WF6 on GaN(10-10) with full OH coverage of the top Ga atoms and full H coverage of the top N atoms (one per atom), coverage 1.01 per nm², reacted: WOF6 (with O from the surface, on Ga) by ωB97M-V//r2SCAN+rVV10 (remark: not checked against measurements; other products may be lower) → reactive adsorption energy E_ads vs. gas-phase adsorbate (more negative = stronger binding) -1.54 eV
MoCl5 adsorbed on the hydroxylated bixbyite In2O3 (111) surface (3.4 bridging OH nm⁻²), coverage 0.56 per nm², reacted: split into MoOCl4 (with O from the surface, on In and O) and Cl (on In), 1 Mo-Cl bond opened by HSE06-D3//r2SCAN+rVV10 (remark: not checked against measurements; other products may be lower) → reactive adsorption energy E_ads vs. gas-phase adsorbate (more negative = stronger binding) -4.63 eV
SiBr4 on clean monoclinic ZrO2(-111), coverage 0.75 per nm², reacted: split into SiBr3 (on O and Zr) and Br (on Zr), 1 Br-Si bond opened by ωB97M-V//r2SCAN+rVV10 (remark: not checked against measurements; other products may be lower) → reactive adsorption energy E_ads vs. gas-phase adsorbate (more negative = stronger binding) -3.34 eV
InMe3 adsorbed on GaAs(100)-(2×2), ending in As dimers with one H each, coverage 0.78 per nm², reacted: split into InC2H6 (on As) and CH3 (on As), 1 In-C bond opened by rev-vdW-DF2//r2SCAN+rVV10 (remark: not checked against measurements; other products may be lower) → reactive adsorption energy E_ads vs. gas-phase adsorbate (more negative = stronger binding) -1.55 eV